Computed values

SnAu<sub>5</sub>As<sub>2</sub> (Immm, No. 71); MACE-MPA-0 (machine-learned potential) (remark: doubtful: it relaxed to a cell whose proportions differ from the given one's by over 8%); K<sub>0</sub>: 86 GPa
Mo<sub>13</sub>W<sub>2</sub>Ta (P4/mmm, No. 123); PET-MAD-S 1.6 (machine-learned potential); K<sub>0</sub>: 184 GPa
Cd<sub>2</sub>Pd<sub>5</sub>Mg (I4/mmm, No. 139); r²SCAN; K<sub>0</sub>: 135 GPa
In<sub>3</sub>Ba (Pm-3m, No. 221); WC; K<sub>0</sub>: 33 GPa
LuGaF6 (R-3); PBEsol; K<sub>0</sub>: 11 GPa
AgScLa<sub>2</sub> (I4/mmm, No. 139); PET-OMat-S (machine-learned potential); K<sub>0</sub>: 40 GPa
AgPtAu6 (I4/mmm), on the lattice of MgPtAu6; PBEsol; K<sub>0</sub>: 181 GPa
FeYKCl<sub>6</sub> (P312, No. 149); PET-OMat-S (machine-learned potential); K<sub>0</sub>: 16 GPa
Al<sub>5</sub>RhNb (P4/mmm, No. 123); SOGGA; K<sub>0</sub>: 137 GPa
PdCl2 (Pa-3); PET-OMAD-S (machine-learned potential) (remark: doubtful: the cell is unstable against strain in DFT); K<sub>0</sub>: 88 GPa
wurtzite zinc polonide; LDA; K<sub>0</sub>: 46 GPa
PtNi<sub>3</sub>Ta<sub>8</sub> (I4<sub>1</sub>22, No. 98); PET-OMat-S (machine-learned potential); K<sub>0</sub>: 212 GPa